Calculated properties

DFT (LDA) run on tetragonal WCo₂Zn (P4/mmm), (001)-plane biaxial strain: -1.6% finished: N(E) within ~0.2 eV of EF = 0.732 states/eV per atom, Fermi-surface average of vF = 3.916 10⁵ m/s, E(ε) − E(0) = 6.568 meV/atom, mean in-plane stress σ∥ (positive = tensile) = -5.519 GPa
DFT-r2SCAN run on tetragonal CoAg₂Cu₂ (I4/mmm), (001)-plane biaxial strain: +1% finished: N(E) within ~0.2 eV of EF = 0.392 states/eV per atom, spin polarisation in the vicinity of the Fermi level = -28.67 %, largest atomic spin magnetic moment = 1.852 μB, orbital contribution to the magnetic moment of the most magnetic element = 0.084 μB, E(ε) − E(0) = 0.673 meV/atom, mean in-plane stress σ∥ (positive = tensile) = 0.717 GPa
DFT (LDA) run on LaNi4In (Cmmm) finished: N(E) within ~0.2 eV of EF = 0.636 states/eV per atom
DFT-HSE06 run on monoclinic Hf₂Pd₃Au₄ (C2/m), uniaxial [010] strain of +2.4% finished: N(E) within ~0.2 eV of EF = 0.264 states/eV per atom, E(ε) − E(0) = 3.239 meV/atom, σ (uniaxial, tension positive) = 2.419 GPa
DFT-PBEsol run on Cu3AsSe4 (P-43m), -3% uniaxial strain along [001], other dimensions held finished: N(E) within ~0.2 eV of EF = 0.380 states/eV per atom, E(ε) − E(0) = 5.636 meV/atom, σ (uniaxial, tension positive) = -2.847 GPa
v2-sregTM run on trigonal NiAg₄Al₅ (P3m1), (0001) biaxial strain, ε∥ = -3%, ε⊥ = 0 finished: N(E) within ~0.2 eV of EF = 0.363 states/eV per atom
DFT (LDA) run on hexagonal Mg₄CuPdGe₂ (P6̄m2) finished: N(E) within ~0.2 eV of EF = 0.363 states/eV per atom
DFT-r2SCAN run on trigonal ScCu₃P₂ (P3̄m1), fixed YCu₃P₂ cell finished: N(E) within ~0.2 eV of EF = 0.083 states/eV per atom, modulus of rigidity (Hill average) = 19.24 GPa, Young's modulus E in the Hill approximation = 53.86 GPa, elastic constant C11 = 179.8 GPa, elastic constant C12 = 89.26 GPa, elastic constant C13 = 56.20 GPa
DFT-r2SCAN run on hexagonal FeIr₃ (P6₃/mmc) (remark: not the ground state; doubtful) finished: N(E) within ~0.2 eV of EF = 0.942 states/eV per atom
DFT-PBEsol run on tetragonal Eu₂Zn₇Al (P4̄m2) (remark: doubtful) finished: N(E) within ~0.2 eV of EF = 1.169 states/eV per atom, spin polarisation in the vicinity of the Fermi level = 55.10 %
rev-vdW-DF2 run on tetragonal TaRh₂Al (P4/mmm), uniaxial [110] strain of -3% finished: N(E) within ~0.2 eV of EF = 0.499 states/eV per atom, Fermi-surface average of vF = 6.001 10⁵ m/s, E(ε) − E(0) = 9.414 meV/atom, σ (uniaxial, tension positive) = -6.713 GPa
LAK run on Sr2FeTaO6 (P4/mmm), +2% biaxial strain in the (001) plane finished: N(E) within ~0.2 eV of EF = 0.068 states/eV per atom, spin polarisation in the vicinity of the Fermi level = -58.62 %, largest atomic spin magnetic moment = 4.185 μB
rSCAN run on cubic AgPdSn (F4̄3m), fixed AgAuSn cell finished: N(E) within ~0.2 eV of EF = 0.454 states/eV per atom, Fermi-surface average of vF = 9.769 10⁵ m/s
DFT (LDA) run on cubic Ta₃Ag (Pm3̄n) finished: N(E) within ~0.2 eV of EF = 1.377 states/eV per atom
SCAN run on cubic RhNiZnGa (F4̄3m) finished: N(E) within ~0.2 eV of EF = 0.469 states/eV per atom, Fermi-surface average of vF = 4.719 10⁵ m/s
DFT-r2SCAN run on cubic HfGaIr₂ (Fm3̄m) finished: N(E) within ~0.2 eV of EF = 0.991 states/eV per atom, Fermi-surface average of vF = 2.736 10⁵ m/s
DFT (LDA) run on ZrWS4 (P2/m) finished: N(E) within ~0.2 eV of EF = 0.554 states/eV per atom
TM run on monoclinic Zr₈MnNi (C2/m) finished: N(E) within ~0.2 eV of EF = 1.199 states/eV per atom
DFT-r2SCAN run on hexagonal Mn₆NiBi₂ (P6̄2m) (remark: not the ground state; doubtful: it relaxed to a cell whose proportions differ from the given one's by over 8%) finished: N(E) within ~0.2 eV of EF = 0.771 states/eV per atom, spin polarisation in the vicinity of the Fermi level = -52.08 %, largest atomic spin magnetic moment = 4.153 μB
SOGGA run on hexagonal SrNiPdSi (P6₃mc) finished: N(E) within ~0.2 eV of EF = 0.550 states/eV per atom, relative energy vs. the R3m polymorph = -1.32 meV/atom
DFT-HSE06 run on tetragonal Sc₅Sb₄Se (I4/m), fixed Sc₅Sb₄Te cell finished: N(E) within ~0.2 eV of EF = 0.217 states/eV per atom
DFT-PBEsol run on monoclinic Pb₃CdBi (P2₁/m) finished: N(E) within ~0.2 eV of EF = 0.467 states/eV per atom
optPBE-vdW run on tetragonal PtCd₈ (I4/mmm) finished: N(E) within ~0.2 eV of EF = 0.377 states/eV per atom
DFT (LDA) run on tetragonal Nb₅Te₄ (I4/m), uniaxial [001] strain of +1% finished: N(E) within ~0.2 eV of EF = 0.647 states/eV per atom
vdW-DF3-opt2 run on rhombohedral Nb₂CSe₂ (R3̄m), initial structure: R3̄m finished: N(E) within ~0.2 eV of EF = 0.226 states/eV per atom, relative energy vs. the P3̄m1 polymorph = 3.30 meV/atom
DFT-PBEsol run on tetragonal Lu₃Ru₂Pt (P4/mmm) finished: N(E) within ~0.2 eV of EF = 0.441 states/eV per atom
MS-B86bl run on hexagonal FeHg₂Al₃Ga₃ (P6̄2m) finished: N(E) within ~0.2 eV of EF = 0.521 states/eV per atom, spin polarisation in the vicinity of the Fermi level = -29.67 %, largest atomic spin magnetic moment = 1.110 μB
DFT-r2SCAN run on AlIrLi2 (I4/mmm), on the lattice of MgIrLi2 (remark: doubtful) finished: N(E) within ~0.2 eV of EF = 0.376 states/eV per atom, Fermi-surface average of vF = 6.912 10⁵ m/s
optB88-vdW run on tetragonal VZrCN (P4mm), fixed TiZrCN cell finished: N(E) within ~0.2 eV of EF = 0.575 states/eV per atom
rSCAN run on hexagonal Ni₃In₂Bi (P6/mmm), (0001)-plane biaxial strain: +2.25% finished: N(E) within ~0.2 eV of EF = 0.696 states/eV per atom
HISS run on rhombohedral Hf₅ZrSe₃ (R3) finished: N(E) within ~0.2 eV of EF = 0.229 states/eV per atom
DFT-PBEsol run on Hf3Si5Ge (C2) finished: N(E) within ~0.2 eV of EF = 0.355 states/eV per atom, modulus of rigidity (Hill average) = 108.0 GPa, Young's modulus E in the Hill approximation = 259.6 GPa, Hill-averaged Poisson ratio = 0.202, polycrystalline P-wave velocity = 5.790 km s⁻¹, transverse wave speed cT in a polycrystalline solid = 3.539 km s⁻¹